DFT results

[r2SCAN] SrWN3 (C2/m): formation energy from the elements = -0.7 eV atom⁻¹
[r2SCAN] Ba3SrCa2Mo2O12 (P-4m2): formation energy from the elements = -2.9 eV atom⁻¹
[r2SCAN+rVV10] MgMo3S4 (P-1): formation energy from the elements = -1.0 eV atom⁻¹
[HSE06] orthorhombic Na2LiGaAs2 (Cmce): formation energy from the elements = -0.6 eV atom⁻¹
[r2SCAN] Zr2Ni17 (R-3m): formation energy from the elements = -0.1 eV atom⁻¹
[r2SCAN] Ta3Al2C (P4132): formation energy from the elements = -0.5 eV atom⁻¹
[r2SCAN] hexagonal Ta2Fe3Ge (P63/mmc): formation energy from the elements = -0.2 eV atom⁻¹
[r2SCAN] tetragonal Y4Al2O (I4/mmm): formation energy from the elements = -1.1 eV atom⁻¹
[r2SCAN] Ba3IrO5 (Immm): formation energy from the elements = -2.3 eV atom⁻¹
[r2SCAN] orthorhombic Pr2Pd3P4 (C222): formation energy from the elements = -1.1 eV atom⁻¹
[r2SCAN] tetragonal RbLiHgS2 (I-4m2): formation energy from the elements = -1.0 eV atom⁻¹
[r2SCAN] kesterite Cu2BeSnSe4: formation energy from the elements = -0.5 eV atom⁻¹